r2SCAN+SOC predicts that the (100) face of WSnF5 (tungsten tin fluoride) in C2/c (8.4 Å slab) has an ionization potential of 4.18 eV.
BEEF-vdW gives Mg2Zn3S2Te3 in Cm a calculated widest gap in the density of states around E_F of 0.729 eV and a calculated occupied-unoccupied gap of 0.729 eV.
r²SCAN predicts that TiPtSe3Te in Cm (remark: doubtful: the average over energy may be far from the value at the Fermi level itself, and can even change the other way) has a near-Fermi-level density of states (DOS, window half-width ≈ 0.4 eV) of 0.235 states/eV per atom.
GGA-PBEsol predicts that the (001) surface of HoCoGe2 in Cmcm (4.1 Å film) has a net magnetic moment μ of 0.88 Bohr magnetons per atom.
HSE03 gives TaPtZn2 intermetallic in P4mm a near-Fermi-level density of states (DOS, window half-width ≈ 0.4 eV) of 0.278 states/eV per atom.
rev-vdW-DF2 gives the (100) surface of NbWMo4 in Cmm2 (6.3 Å film) a vacuum work function of 4.15 eV.
r²SCAN gives Y3Ga2Ge2 (yttrium gallium germanide) in C2/m an average distance d_avg from Ge to the 9 nearest atoms of 3.000 Å.
HSE06 predicts that the (100) face of Zn2Cr3O8 (zinc chromium oxide) in C2/m (9.5 Å slab) has a net magnetic moment μ of 0.46 Bohr magnetons per atom.
GAM gives NbAu intermetallic in Cmme a near-Fermi-level density of states (DOS, window half-width ≈ 0.4 eV) of 0.675 states/eV per atom.
optB88-vdW predicts that a Ta atom occupying a Ti lattice site in delta′-Ti2N (1 in every 20 substituted) has a near-Fermi-level density of states (DOS, window half-width ≈ 0.4 eV) of 0.504 states/eV per atom.
HSE06 predicts that neutral C at an interstitial site in PtCu3Zn4 intermetallic in Pmma (32-atom supercell, referenced to the pure elements) (remark: doubtful: it includes the strain energy of another functional's geometry) has a formation enthalpy of 3.50 eV.
TASK gives the (100) face of FePtCu intermetallic in Imm2 (6.7 Å slab) a vacuum work function of 4.22 eV.
PBEsol+DMFT predicts that a Pb atom occupying an As lattice site (4-fold site) in La2MnIr4As3 (lanthanum manganese iridium arsenide) in C222 (1 in every 9 substituted) (remark: not the ground state) has a maximum PM-phase persistent d-shell moment of 3.662 μ_B and a highest instantaneous on-site magnetic moment of the d electrons of 3.800 μ_B.
MS-PBEl predicts that neutral interstitial Ta in Ta3NbW2C3 (tantalum niobium tungsten carbide) in P3m1 (36-atom supercell, referenced to the pure elements) (remark: doubtful: it includes the strain energy of another functional's geometry) has a formation enthalpy of 8.51 eV.
rVV10 predicts that neutral interstitial S in HfZrSSe3 in P-3m1 (48-atom supercell, referenced to the pure elements) has a formation enthalpy of 0.94 eV.
HSE06 gives a Nb atom occupying a Ta lattice site in a sheet of Ta2CS2 (1 in every 14 substituted) a vacuum work function of 5.53 eV.
HSE06 predicts that a neutral Sn vacancy (site 3 of 3) in Pb4Sn3S4Se3 in Cm (42-atom cell) has an average outward movement of the atoms coordinating the defect site of 0.093 Å and a greatest distance moved by any host atom of 0.340 Å.
r²SCAN predicts that a Re atom occupying a Ga lattice site in hexagonal InGaO3 (Re doping level: 12.5%) (remark: doubtful) has a net spin magnetic moment per cell of 3.934 μ_B and a largest local spin magnetic moment μ_spin of 3.117 μ_B.
WC gives the (11-20) face of Co4NiCu2 intermetallic in R3m (6.1 Å slab) a near-Fermi-level density of states (DOS, window half-width ≈ 0.2 eV) of 1.096 states/eV per atom, a spin polarization P close to the Fermi level of -69.98 % and a largest local spin magnetic moment μ_spin of 1.921 μ_B.
r²SCAN predicts that a neutral O monovacancy in YbBi2O4I in P4/mmm (32-site supercell) has an average outward movement of the atoms coordinating the defect site of 0.171 Å and a greatest distance moved by any host atom of 0.203 Å.
r2SCAN+D3(BJ)-ATM gives a two-dimensional (2D) nanosheet of Zr2TaSnSe8 (zirconium tantalum tin selenide) in Pm (1-layer slab) an E_f of -1.03 eV/atom.
LDA gives a W atom occupying a Nb lattice site in NbSi2 (niobium silicide) in P3112 (1 in every 9 substituted) (remark: doubtful: it includes the strain energy of another functional's geometry) a substitution energy of 0.77 eV.
r2SCAN-L predicts that ScIrAl2 intermetallic in Cmcm (remark: doubtful: it includes the strain energy of another functional's geometry) has an E_f of -0.87 eV/atom.
optPBE-vdW gives the BaAgSeF (100) surface in P4/nmm (8.6 Å slab) (remark: doubtful: it includes the strain energy of another functional's geometry) a surface energy of 0.69 J m-2.